Calculations on substitutional Pb on the In site (site 2 of 2) in rhombohedral In4GaAlN6 in R3 (substituted fraction x = 1/8) with DFT (r2SCAN) yield a net spin magnetization integrated over the cell of 0.908 μ_B and a largest on-site spin moment of 0.200 μ_B.
With BEEF-vdW, we obtain for the (100) surface of TiTa2W2Mo4 in C2/m (19.2 Å film) (remark: doubtful: it includes the strain energy of another functional's geometry) a specific surface energy of 3.24 J/m^2.
With DFT (PBEsol), we obtain for the (100) surface plane of tetragonal Pd3Se in I-4 (12.6-Å-thick slab) (remark: doubtful: the cells may differ in a second way, such as a distortion that only some of them made, so their differences needn't come from the stated change) a work function Φ of 5.02 eV.
Calculations on the neutral Cu vacancy (site 1 of 3) in monoclinic MgCu9In2 in C2/m (36-site supercell, all Δμ = 0 relative to the elemental phases) with PET-OMAD-S (machine-learned potential) yield a ΔE_f of 0.48 eV.
Calculations on the (010) surface plane of monoclinic ordered ZnSe0.2Te0.8 in Cm (4.2-Å-thick slab) with DFT (r2SCAN) yield an ionization potential (IP) of 5.69 eV.
With DFT (r2SCAN), we obtain for tetragonal ordered Sr0.5Ca1.5Zn in P4mm a V/N of 32.0 Å³/atom.
With DFT (LDA), we obtain for the (0001) surface of Pd2Se3 in R-3c (5.5 Å film) a theoretical energy gap of 0.00 eV.
With hybrid DFT (HSE06), we obtain for ScGaSi2O7 in C2 a theoretical energy gap of 6.11 eV.